Simulation summary

With transition-state theory on ωB97M-V//r2SCAN+rVV10, we obtain for (2,4-dimethylpentadienyl)(ethylcyclopentadienyl)ruthenium adsorbed on a full inhibitor layer of acetic acid (bound by AcOH + OH* → C2H3O2* + H2O; 3.4 per nm²) on amorphous SiO₂ with 4.1×10¹⁴ OH/cm² (supercell area of 1.45 nm²) (remark: not checked against measurements; crowded by its periodic images; one patch of a glass that a learned potential made; the slab has a lower form; with estimated vibrations) an Arrhenius parameter E_a of molecular desorption at 250 °C of 0.76 eV, a log10 k_des (k_des in s⁻¹) for desorption of the intact molecule at 150 °C of 9.9, a log10 k_des (k_des in s⁻¹) for desorption of the intact molecule at 250 °C of 11.6 and a log10 k_des (k_des in s⁻¹) for desorption of the intact molecule at 350 °C of 12.8.